{"formula": "thermal ALD of Mo on Mo(110) using MoOCl4 and Al(CH3)3", "case": "doses: 10 Pa for 2 s then 100 Pa for 10 s, with 5 s purges", "xc": "a mean-field microkinetic model on RPBE//rev-vdW-DF2 (worse than guessing on published processes)", "remark": "this model missed its lab check; saturation is unsure, as dense layers rebuild the surface; no growth of Mo, with solid Mo4O11 favoured; that may be false, as this functional puts deposition too far uphill", "net Mo growth per cycle (300 °C) [atoms/nm²]": 0.00, "net Mo growth per cycle (400 °C) [atoms/nm²]": 0.00}